First-principles data

Calculations on LuSmIn₂ (Fm3̄m) with PBE (remark: not the ground state) yield an E_f of -0.43 eV atom⁻¹.
Calculations on ordered Ta₀.₅Nb₀.₅P (P3m1) with PBE (remark: doubtful: it includes the strain energy of another functional's geometry) yield an E_f of -0.15 eV atom⁻¹.
With rSCAN, we obtain for ordered Ta₀.₅Nb₀.₅C (P6̄m2) (remark: doubtful: it includes the strain energy of another functional's geometry) an E_f of -0.58 eV atom⁻¹.
Calculations on BiCrO3 (P4mm) with PBE (remark: not the ground state) yield an E_f of -1.48 eV atom⁻¹.